First-principles data

## Au2 Sn1 Zn2 in P4/mbm
DFT-r2SCAN results
⟨V_Bader⟩(Au): 21.8 Å^3
⟨V_Bader⟩(Zn): 12.8 Å^3
⟨V_Bader⟩(Sn): 21.2 Å^3

## F6 I1 Tl1 in R-3m
DFT-r2SCAN results
electron effective mass for density of states calculations: 3.1 m_e
effective conduction band density of states (300 K): 1.4e+20 per cm³
CB1–CB2 separation: 0.29 eV
effective mass of a hole (m*h): 1.5 m_e
hole DOS mass mdh: 2.1 m_e
effective valence band density of states (300 K): 7.5e+19 per cm³

## Cu1 In4 Ir1 in P4/mmm
DFT-r2SCAN results
C11: 132 GPa
C12: 68.1 GPa
C13: 72.2 GPa
C33: 136 GPa
C44: 31.7 GPa
C66: 33.7 GPa

## In3 Pd1 Sr1 in Pnma
DFT-r2SCAN results
plasma energy: 3.39 eV
RMS Fermi velocity: 5.44 ×10⁵ m/s
ρλ: 25.4 ×10⁻¹⁶ Ω m²
minimum plasma frequency: 2.39 eV
maximum plasma frequency: 4.48 eV
ρ × λ (best axis): 15.4 ×10⁻¹⁶ Ω m²